Computed values

When the (211) surface plane of Rb2CdGeTe4 (I-42m) is calculated with r²SCAN+rVV10, the surface formation energy is 0.36 J/m².
When the (310) surface of TlBi (Pm-3m) is calculated with DFT (r2SCAN) (remark: perhaps lowered by a distortion), the surface formation energy is 0.12 J/m².